According to B2GP-PLYP-D3(BJ)//ωB97X-D3(BJ), the gas-phase dissociative electron attachment e⁻ + Ru(EtCp)Et(CO)2 → RuEt(CO)2⁻ + EtCp (remark: not checked against measurements) has a reaction threshold energy from thermochemistry at 0 K of 2.02 eV.

According to B2GP-PLYP-D3(BJ)//ωB97X-D3(BJ), the gas-phase dissociative electron attachment e⁻ + Sn(OH)(acac) → Sn(acac)⁻ + OH (acac: acetylacetonato) (remark: not checked against measurements; a ground state's spin is unsure) has a reaction threshold energy from thermochemistry at 0 K of 3.69 eV.

According to PBE0-D3(BJ)//ωB97X-D3(BJ), the gas-phase dissociative electron attachment e⁻ + MeCp → C5H4⁻ (SMILES [C]1C=CC=C1) + CH3 (parent molecule: methylcyclopentadienyl radical) (remark: not checked against measurements) has a reaction threshold energy from thermochemistry at 0 K of 2.78 eV.

According to ωB97M-V//ωB97X-D3(BJ), gas-phase dissociative attachment (e + FeI(CO)2 → CO + FeI(CO)⁻) (remark: not checked against measurements; spin-contaminated) has a reaction threshold energy from thermochemistry at 0 K of -0.72 eV.

At the r2SCAN-D4//ωB97X-D3(BJ) level, the gas-phase dissociative ionization e⁻ + ZnMe(CF3) → ZnMe⁺ + CF3 + 2 e⁻ (remark: not checked against measurements) shows a reaction threshold energy from thermochemistry at 0 K of 10.43 eV.

According to r2SCAN-D4//ωB97X-D3(BJ), the gas-phase ion-pair formation e⁻ + IrCp(py) → IrCp⁻ + pyridine⁺ + e⁻ (py: pyridine) (remark: not checked against measurements) has a reaction threshold energy from thermochemistry at 0 K of 11.14 eV.

At the CCSD(T)//ωB97X-D3(BJ) level, the gas-phase dissociative ionization e⁻ + AlMe3(C2H4) → AlMe3⁺ + C2H4 + 2 e⁻ (remark: not checked against measurements) shows a reaction threshold energy from thermochemistry at 0 K of 9.26 eV.

According to B2GP-PLYP-D3(BJ)//ωB97X-D3(BJ), the gas-phase ion-pair formation e⁻ + Rh(hfac)(C2H4)2 → Rh(hfac)(C2H4)⁻ + C2H4⁺ + e⁻ (hfac: hexafluoroacetylacetonato) (remark: not checked against measurements) has a reaction threshold energy from thermochemistry at 0 K of 10.30 eV.

According to ωB97M-V//ωB97X-D3(BJ), the gas-phase ion-pair formation e⁻ + LaCp2 → LaCp⁺ + Cp⁻ + e⁻ (remark: not checked against measurements) has a reaction threshold energy from thermochemistry at 0 K of 7.23 eV.

At the B2GP-PLYP-D3(BJ)//ωB97X-D3(BJ) level, the gas-phase dissociative ionization e⁻ + ZrCl4(NHMe2) → ZrCl3(NHMe2)⁺ + Cl + 2 e⁻ (remark: not checked against measurements) shows a reaction threshold energy from thermochemistry at 0 K of 10.64 eV.

At the PBE0-D3(BJ)//ωB97X-D3(BJ) level, the gas-phase dissociative ionization e⁻ + MoCl5(OMe2) → MoCl4(OMe2) + Cl⁺ + 2 e⁻ (remark: not checked against measurements) shows a reaction threshold energy from thermochemistry at 0 K of 14.76 eV.

At the B2GP-PLYP-D3(BJ)//ωB97X-D3(BJ) level, the gas-phase ion-pair formation e⁻ + Si(iPr)Cl2 → SiCl2⁻ + iPr⁺ + e⁻ (remark: not checked against measurements) shows a reaction threshold energy from thermochemistry at 0 K of 7.95 eV.